Computed values

Within r2SCAN meta-GGA, monoclinic SnSi2Ge3 (Cm, no. 8) (Cm order) (remark: doubtful) is found to have an electron effective mass m* of 0.09 m_e.
GeHf2O6 (C222) (+2% biaxial strain in the (100) plane) was studied in PW91, where its electron effective mass m* equals 0.68 m_e.
fluorite TiO2 was studied in DFT (PBEsol), where its electron effective mass m* equals 0.66 m_e. As measured, TiO2 (anatase, I41/amd) has an electron mass of 1 m_e (single crystal).
A 2D form of HgSbSe2S was studied in r2SCAN meta-GGA, where its electron effective mass m* equals 0.19 m_e.
Within revPBE, monoclinic In2GeSiO7 (Cm, no. 8) is found to have an electron effective mass m* of 0.31 m_e.
Within PBEsol+U, a 2D form of WMoO6 is found to have an electron effective mass m* of 0.36 m_e.
Within rev-vdW-DF2, GeBr4 (P21/c) (at 3 GPa) (remark: doubtful) is found to have an electron effective mass m* of 2.15 m_e.
Within DFT (PBEsol), tetragonal PbTiO3 (P4mm, no. 99) (+3% uniaxial strain along [001]) (remark: doubtful) is found to have an electron effective mass m* of 0.89 m_e.
monoclinic Si2CO6 (C2, no. 5) was studied in r2SCAN meta-GGA, where its electron effective mass m* equals 0.51 m_e.
orthorhombic BaSrZr2O6 (Amm2, no. 38) (-1.2% uniaxial strain along [001]) was studied in r2SCAN meta-GGA (remark: doubtful), where its electron effective mass m* equals 0.51 m_e.
cubic Mg3CdO4 (Pm-3m, no. 221) (-1.5% biaxial strain in the (111) plane) was studied in r2SCAN meta-GGA, where its electron effective mass m* equals 0.29 m_e.
Within PBE+D3(BJ), monoclinic Al2PAs (Cc, no. 9) (remark: doubtful) is found to have an electron effective mass m* of 0.32 m_e.